Computed values

SiCN2H5BrCl2 [Pmm2], at 0.5 GPa by DFT (LDA) → CBM effective mass 0.26 mₑ
ordered Mg0.75Zn0.25O [Cmmm], -1.6% uniaxial deformation along [010] by DFT-PBE → CBM effective mass 0.30 mₑ
24R-SiC [R3m], +1.5% biaxial strain in the (0001) plane by GFN1-xTB (tight binding) → CBM effective mass 0.59 mₑ [experimental value: unstrained SiC (α, P63mc): electron mass 0.6 m_e (averaged effective mass)]
MgZnSn2O6 [R3], at a pressure of 8 GPa by DFT-PBEsol → CBM effective mass 0.25 mₑ